DFT results

monoclinic P21/c Hf₀.₅Zr₀.₅O₂ doped with 6.25% Ti on the cation sites, clamped to the polar phase's (001) plane at -1% biaxial strain, in its own lowest orientation, one quasi-random Hf15Zr15Ti2O64 cell
functional: r²SCAN
remark: not checked against measurements
mean static k value at fixed strain: 19.7
ε_⊥ at constant strain (long axis ∥ film normal, twofold axis in the film plane): 16.3
direction-averaged optical permittivity: 4.85
ε_min^S (static, smallest principal value): 15.8
second-largest principal static permittivity at constant strain: 21.3
largest eigenvalue of the static dielectric tensor at fixed strain: 21.9

P21/c-phase HfO₂ with 6.25% of cation sites Al, 3.12% of cation sites Ti and 1.56% of O sites vacant to compensate charge, stress-free, one quasi-random Hf29Al2TiO63 cell
functional: GGA-PBEsol
mean static k value at fixed strain: 18.7
ε_min^S (static, smallest principal value): 15.4
second-largest principal static permittivity at constant strain: 19.2
largest eigenvalue of the static dielectric tensor at fixed strain: 21.6

monoclinic P21/c Hf₀.₅Zr₀.₅O₂ doped with 6.25% Ce on the cation sites, clamped to the polar phase's (001) plane at -2% biaxial strain, in its own lowest orientation, one quasi-random Hf15Zr15Ce2O64 cell
functional: GGA-PBEsol
remark: not checked against measurements
mean static k value at fixed strain: 19.4
ε_⊥ at constant strain (long axis ∥ film normal, twofold axis in the film plane): 16.6
direction-averaged optical permittivity: 5.31
ε_min^S (static, smallest principal value): 16.4
second-largest principal static permittivity at constant strain: 20.2
largest eigenvalue of the static dielectric tensor at fixed strain: 21.5

polar orthorhombic (Pca21) HfO2 with Ce on 12.5% of the cation sites, (111) film at -2% biaxial strain, one quasi-random Hf28Ce4O64 cell
functional: r²SCAN
remark: not checked against measurements
mean static k value at fixed strain: 23.4
static dielectric constant perpendicular to the film plane at constant strain: 25.0
direction-averaged optical permittivity: 5.01
static dielectric constant along the long a axis at fixed strain: 20.4
ε_22^S (static): 24.5
ε_33^S (static, polar axis c): 25.2

tetragonal polymorph of ZrO₂ (P42/nmc) with 12.5% of its cation sites taken by Sc and 12.5% by Nb, stress-free, one quasi-random Zr24Sc4Nb4O64 cell
functional: GGA-PBEsol
remark: the same calculation in r2SCAN+rVV10 missed its lab check
mean static k value at fixed strain: 50.5
ε_min^S (static, smallest principal value): 21.4
second-largest principal static permittivity at constant strain: 58.3
largest eigenvalue of the static dielectric tensor at fixed strain: 71.7

polar orthorhombic (Pca21) HfO₂ with Al on 6.25% of the cation sites and compensating vacancies on 1.56% of the O sites, (001) film at -2% biaxial strain, one quasi-random Hf30Al2O63 cell
functional: r2SCAN+rVV10
remark: not checked against measurements
mean static k value at fixed strain: 21.4
static dielectric constant perpendicular to the film plane at constant strain: 25.0
direction-averaged optical permittivity: 4.66
static dielectric constant along the long a axis at fixed strain: 18.3
ε_22^S (static): 21.1
ε_33^S (static, polar axis c): 25.0

HfO₂ in the monoclinic P21/c phase, Ta substituting on 12.5% of cation sites and N on 6.25% of anion sites, stress-free, one quasi-random Hf28Ta4O60N4 cell
functional: HSE
mean static k value at fixed strain: 18.4
ε_min^S (static, smallest principal value): 15.2
second-largest principal static permittivity at constant strain: 19.7
largest eigenvalue of the static dielectric tensor at fixed strain: 20.4

monoclinic P21/c ZrO₂ doped with 6.25% Ti on the cation sites, clamped to the polar phase's (111) plane at +2% biaxial strain, in its own lowest orientation, one quasi-random Zr30Ti2O64 cell
functional: GGA-PBEsol
remark: not checked against measurements
mean static k value at fixed strain: 23.7
zero-frequency out-of-plane permittivity, strain-clamped, with long axis roughly 55° and twofold axis roughly 55° from the film normal and the normal in the obtuse monoclinic angle: 24.5
direction-averaged optical permittivity: 5.62
ε_min^S (static, smallest principal value): 18.9
second-largest principal static permittivity at constant strain: 25.6
largest eigenvalue of the static dielectric tensor at fixed strain: 26.6

monoclinic P21/c Hf₀.₅Zr₀.₅O₂ doped with 25% Ti on the cation sites, stress-free, one quasi-random Hf12Zr12Ti8O64 cell
functional: r²SCAN
mean static k value at fixed strain: 23.4
ε_min^S (static, smallest principal value): 17.4
second-largest principal static permittivity at constant strain: 23.7
largest eigenvalue of the static dielectric tensor at fixed strain: 29.0

perovskite modification of BaTiO₃, (110) film at 0% biaxial strain, space group R3m, pseudocubic axes a ≤ b, single domain at 0 K and fixed strain
functional: DFT-LDA
remark: the same calculation in r2SCAN+rVV10 missed its lab check; the cell is polar, so this may be a frozen ferroelectric's response
orientationally averaged static dielectric constant: 85.9
static dielectric constant perpendicular to the film: 68.4
static dielectric constant along a: 85.3
static dielectric constant along b: 85.3
c-axis static κ: 87.1

tetragonal Hf₀.₅Zr₀.₅O₂ (P42/nmc), clamped to the polar phase's (111) plane at -3% biaxial strain, in its own lowest orientation, one quasi-random Hf16Zr16O64 cell
functional: GGA-PBEsol
remark: the same calculation in r2SCAN+rVV10 missed its lab check; the tetragonal cell is distorted, and is tetragonal only on average
mean static k value at fixed strain: 21.9
out-of-plane static dielectric constant (constant strain, fourfold axis ~55° from the surface normal): 13.2
ε_min^S (static, smallest principal value): 13.0
second-largest principal static permittivity at constant strain: 17.6
largest eigenvalue of the static dielectric tensor at fixed strain: 35.1

monoclinic (P21/c) HfO2 with Al on 6.25% of the cation sites, Ce on 3.12% of the cation sites and compensating vacancies on 1.56% of the O sites, stress-free, one quasi-random Hf29Al2CeO63 cell
functional: r2SCAN+rVV10
mean static k value at fixed strain: 18.1
ε_min^S (static, smallest principal value): 15.5
second-largest principal static permittivity at constant strain: 19.1
largest eigenvalue of the static dielectric tensor at fixed strain: 19.6

HfO₂:Sn (Pca2₁, Sn on 6.25% of cation sites), (001) film at -2% biaxial strain, one quasi-random Hf30Sn2O64 cell
functional: DFT-LDA
remark: not checked against measurements
mean static k value at fixed strain: 19.6
static dielectric constant perpendicular to the film plane at constant strain: 20.3
direction-averaged optical permittivity: 5.17
static dielectric constant along the long a axis at fixed strain: 17.6
ε_22^S (static): 21.0
ε_33^S (static, polar axis c): 20.3

polar orthorhombic (Pca21) ZrO2 with Al on 6.25% of the cation sites, Y on 6.25% of the cation sites and compensating vacancies on 3.12% of the O sites, stress-free, one quasi-random Zr28Al2Y2O62 cell
functional: DFT-LDA
remark: a more distorted form of the stress-free polar phase is lower
mean static k value at fixed strain: 24.9
static dielectric constant along the long a axis at fixed strain: 19.9
ε_22^S (static): 26.7
ε_33^S (static, polar axis c): 28.2

monoclinic ZrO₂, space group P21/c, with Lu on 12.5% and Nb on 12.5% of cation sites, stress-free, one quasi-random Zr24Lu4Nb4O64 cell
functional: r2SCAN+rVV10
mean static k value at fixed strain: 21.0
ε_min^S (static, smallest principal value): 16.7
second-largest principal static permittivity at constant strain: 22.3
largest eigenvalue of the static dielectric tensor at fixed strain: 24.1

layered Ruddlesden-Popper perovskite Sr₃Zr₂O₇, (001) film at 0% biaxial strain, space group Cmc21, the ideal Ruddlesden-Popper cell's axes a ≤ b, single domain at 0 K and fixed strain
functional: GGA-PBEsol
remark: not checked against measurements
orientationally averaged static dielectric constant: 28.1
static dielectric constant perpendicular to the film: 19.2
static dielectric constant along a: 32.6
static dielectric constant along b: 32.6
c-axis static κ: 19.2

polar orthorhombic (Pca21) ZrO₂ with Al on 6.25% of the cation sites and Ta on 6.25% of the cation sites, (001) film at 0% biaxial strain, one quasi-random Zr28Al2Ta2O64 cell
functional: DFT-LDA
remark: not checked against measurements
mean static k value at fixed strain: 25.0
static dielectric constant perpendicular to the film plane at constant strain: 27.4
direction-averaged optical permittivity: 5.45
static dielectric constant along the long a axis at fixed strain: 20.6
ε_22^S (static): 26.9
ε_33^S (static, polar axis c): 27.4

(111) superlattice composed of the perovskites SrTiO₃ and BaTiO₃, 3 and 1 cation planes in turn, stress-free, space group Cm, pseudocubic axes a ≤ b ≤ c, single domain at 0 K and fixed strain
functional: GGA-PBEsol
remark: the same calculation in r2SCAN+rVV10 missed its lab check; functionals disagree over twofold along one direction; the cell is polar, so this may be a frozen ferroelectric's response; its symmetry isn't settled; omits the quantum motion that keeps real SrTiO3 non-polar
orientationally averaged static dielectric constant: 188
zero-frequency relative permittivity along the layer normal: 196
static dielectric constant along a: 232
static dielectric constant along b: 184
c-axis static κ: 147

monoclinic P21/c ZrO₂ with 6.25% cation-site Al doping and 1.56% of O sites vacant for charge compensation, clamped to the polar phase's (001) plane at -1% biaxial strain, in its own lowest orientation, one quasi-random Zr30Al2O63 cell
functional: GGA-PBEsol
remark: not checked against measurements
mean static k value at fixed strain: 19.7
ε_⊥ at constant strain (long axis ∥ film normal, twofold axis in the film plane): 16.8
direction-averaged optical permittivity: 5.20
ε_min^S (static, smallest principal value): 16.5
second-largest principal static permittivity at constant strain: 20.8
largest eigenvalue of the static dielectric tensor at fixed strain: 21.8

perovskite SrTiO₃ with 1 Sr replaced by La and 1 Ti by Al in a supercell of 4 formula units, lowest arrangement found, (001) film at +1% biaxial strain, space group P1, pseudocubic axes a ≤ b, single domain at 0 K and fixed strain
functional: GGA-PBEsol
remark: the same calculation in r2SCAN+rVV10 missed its lab check; a very soft mode makes the permittivity uncertain normal to the film; for one orientation of the dopants; the cell is polar, so this may be a frozen ferroelectric's response; omits the quantum motion that keeps real SrTiO3 non-polar
orientationally averaged static dielectric constant: 256
static dielectric constant perpendicular to the film: 63.5
static dielectric constant along a: 162
static dielectric constant along b: 540
c-axis static κ: 63.5

Zr-alloyed anatase TiO₂ with 4 Zr on the Ti sublattice per 8 formula units, one quasi-random cell, stress-free, space group P21, the ideal anatase cell's axes a ≤ b, single domain at 0 K and fixed strain
functional: DFT-LDA
remark: the same calculation in r2SCAN+rVV10 missed its lab check; functionals disagree on how polar it is
orientationally averaged static dielectric constant: 68.0
static dielectric constant along a: 92.3
static dielectric constant along b: 92.3
c-axis static κ: 19.6

ZrO₂ with the monoclinic P21/c crystal structure, clamped to the polar phase's (101) plane at +1% biaxial strain, in its own lowest orientation
functional: r²SCAN
remark: not checked against measurements
mean static k value at fixed strain: 23.6
static permittivity normal to the film (at fixed strain, with its long axis in the film's plane and its twofold axis at about 45° to the film's normal): 24.0
direction-averaged optical permittivity: 5.03
ε_min^S (static, smallest principal value): 19.7
second-largest principal static permittivity at constant strain: 23.9
largest eigenvalue of the static dielectric tensor at fixed strain: 27.2

layer-doped Pca21 HfO₂ (Sr cation fraction 6.25%, adjacent cation planes parallel to the ab plane filled in succession, charge compensated by vacancies on 3.12% of the O sublattice), stress-free, Hf30Sr2O62 cell
functional: r²SCAN
mean static k value at fixed strain: 22.9
static dielectric constant along the long a axis at fixed strain: 20.5
ε_22^S (static): 23.4
ε_33^S (static, polar axis c): 24.7

perovskite BaZrO3, (001) film at -2% biaxial strain, space group I4/mcm, pseudocubic axes a ≤ b, single domain at 0 K and fixed strain
functional: DFT-LDA
remark: not checked against measurements
orientationally averaged static dielectric constant: 39.7
static dielectric constant perpendicular to the film: 54.0
static dielectric constant along a: 32.5
static dielectric constant along b: 32.5
c-axis static κ: 54.0

(110) superlattice composed of the perovskites SrTiO₃ and LaAlO₃, 2 and 2 cation planes in turn, stress-free, space group P2/m, pseudocubic axes a ≤ b, single domain at 0 K and fixed strain
functional: DFT-LDA
remark: the same calculation in r2SCAN+rVV10 missed its lab check; omits the quantum motion that keeps real SrTiO3 non-polar
orientationally averaged static dielectric constant: 45.0
zero-frequency relative permittivity along the layer normal: 43.5
static dielectric constant along a: 41.4
static dielectric constant along b: 39.8
c-axis static κ: 53.9

tetragonal (P42/nmc) Hf₀.₅Zr₀.₅O₂ co-doped with La on 3.12% and Sc on 3.12% of the cation sites, with compensating vacancies on 1.56% of the O sites, stress-free, one quasi-random Hf15Zr15LaScO63 cell
functional: HSE
remark: the same calculation in r2SCAN+rVV10 missed its lab check; the tetragonal cell is distorted, and is tetragonal only on average
mean static k value at fixed strain: 31.6
ε_min^S (static, smallest principal value): 19.7
second-largest principal static permittivity at constant strain: 34.8
largest eigenvalue of the static dielectric tensor at fixed strain: 40.4

polar orthorhombic (Pca21) HfO₂ with Y on 6.25% of the cation sites and Ta on 6.25% of the cation sites, stress-free, one quasi-random Hf28Y2Ta2O64 cell
functional: r²SCAN
mean static k value at fixed strain: 22.4
static dielectric constant along the long a axis at fixed strain: 19.8
ε_22^S (static): 24.7
ε_33^S (static, polar axis c): 22.8

monoclinic HfO₂, space group P21/c, with La on 6.25% and Nb on 6.25% of cation sites, clamped to the polar phase's (001) plane at -2% biaxial strain, in its own lowest orientation, one quasi-random Hf28La2Nb2O64 cell
functional: GGA-PBEsol
remark: not checked against measurements
mean static k value at fixed strain: 19.6
ε_⊥ at constant strain (long axis ∥ film normal, twofold axis in the film plane): 16.2
direction-averaged optical permittivity: 5.11
ε_min^S (static, smallest principal value): 16.0
second-largest principal static permittivity at constant strain: 20.2
largest eigenvalue of the static dielectric tensor at fixed strain: 22.4

monoclinic P21/c Hf₀.₇₅Zr₀.₂₅O₂ with 6.25% cation-site Sr doping and 3.12% of O sites vacant for charge compensation, stress-free, one quasi-random Hf23Zr7Sr2O62 cell
functional: HSE
mean static k value at fixed strain: 17.8
ε_min^S (static, smallest principal value): 15.4
second-largest principal static permittivity at constant strain: 18.8
largest eigenvalue of the static dielectric tensor at fixed strain: 19.3

polar orthorhombic (Pca21) HfO₂ with Tb on 12.5% of the cation sites and compensating vacancies on 3.12% of the O sites, stress-free, one quasi-random Hf28Tb4O62 cell
functional: DFT-LDA
mean static k value at fixed strain: 22.6
static dielectric constant along the long a axis at fixed strain: 19.8
ε_22^S (static): 23.1
ε_33^S (static, polar axis c): 25.0

anatase cell of 8 TiO₂ units with 2 Al and 2 Sb occupying Ti positions, lowest arrangement found, stress-free, space group C2/m, the ideal anatase cell's axes a ≤ b, single domain at 0 K and fixed strain
functional: r2SCAN+rVV10 with PBEsol's Born charges and ε∞
remark: this method missed its lab check
orientationally averaged static dielectric constant: 22.2
static dielectric constant along a: 22.7
static dielectric constant along b: 30.5
c-axis static κ: 13.3

anatase-phase TiO₂ with 1 Ti replaced by Ca and 2 O replaced by F in a cell of 8 formula units, lowest arrangement found, stress-free, space group P-42m, the ideal anatase cell's axes a ≤ b, single domain at 0 K and fixed strain
functional: GGA-PBEsol
remark: the same calculation in r2SCAN+rVV10 missed its lab check
orientationally averaged static dielectric constant: 38.3
static dielectric constant along a: 46.5
static dielectric constant along b: 46.5
c-axis static κ: 21.8